Calculated properties

With r²SCAN+rVV10 on rev-vdW-DF2 geometries, we obtain for an ordered monolayer of the alcohol C8H18O (R-OH → RO* + ½ H2, R = octyl) on bare (0001)-oriented cobalt surface (4.76 molecules per nm², 1 per cell) (remark: not checked against measurements; uncertain by about 0.2 μB) a m_spin(coated FM slab) − m_spin(uncoated FM slab) of 0.4 μB per molecule.